Calculated properties

* LaPdZnGe2 (lanthanum palladium zinc germanide) (I-4m2): BEEF-vdW (remark: without LO-TO splitting) highest zone-center phonon 225 cm⁻¹
* 1T-VTe2 (P-3m1): HSE06+D3(BJ) (remark: without LO-TO splitting) highest zone-center phonon 269 cm⁻¹
* MgAl2Se4 (magnesium aluminum selenide) (I-42m), +3% (001) biaxial strain: r2SCAN (remark: without LO-TO splitting) highest zone-center phonon 396 cm⁻¹
* ZrHf2CuN (zirconium hafnium copper nitride) (P4/mmm): PBEsol (remark: without LO-TO splitting) highest zone-center phonon 633 cm⁻¹
* Au-Ag-In-Sn compound AuAgIn3Sn (Pmm2), at a pressure of 1.5 GPa: HSE06 (remark: without LO-TO splitting) highest zone-center phonon 153 cm⁻¹
* cubic double perovskite Sr2AlNbO6: PBEsol (remark: without LO-TO splitting) highest zone-center phonon 839 cm⁻¹
* B19 VPt, uniaxial [001] strain of +1.5%: HSE06 (remark: without LO-TO splitting) highest zone-center phonon 231 cm⁻¹
* ScInPbBr6 (scandium indium lead bromide) (P312): HSE06 (remark: without LO-TO splitting) highest zone-center phonon 225 cm⁻¹
* rhombohedral Bi (R-3m), -1.6% (11-20) biaxial strain: PET-OMat-S (machine-learned potential) (remark: without LO-TO splitting) highest zone-center phonon 107 cm⁻¹; vs measured: unstrained Bi (rhombohedral, R-3m): highest zone-centre phonon 90 cm⁻¹ (single crystal, 300 K, Raman scattering)
* Li5Pd (P-62m), on the lattice of Mg5Pd: HSE03 (remark: without LO-TO splitting) highest zone-center phonon 367 cm⁻¹
* HgZn3S4 (P-43m): Stillinger-Weber (force field) (remark: without LO-TO splitting) highest zone-center phonon 461 cm⁻¹
* CaPd2AsP3 (Imm2), -1.2% (001) biaxial strain: PET-OMat-S (machine-learned potential) (remark: without LO-TO splitting) highest zone-center phonon 474 cm⁻¹
* Li3AgBr4 (lithium silver bromide) (I-42m): SevenNet-0 (machine-learned potential) (remark: without LO-TO splitting) highest zone-center phonon 314 cm⁻¹
* Sc2SbTe (P-6m2): PBEsol (remark: without LO-TO splitting) highest zone-center phonon 258 cm⁻¹
* CdHg3O4 (cadmium mercury oxide) (Pm), +1% (010) biaxial strain: PET-MAD-S 1.6+D3(BJ) (machine-learned potential) (remark: without LO-TO splitting) highest zone-center phonon 578 cm⁻¹
* SnGe6C (P3m1), uniaxial [0001] strain of +2.25%: r2SCAN (remark: without LO-TO splitting) highest zone-center phonon 572 cm⁻¹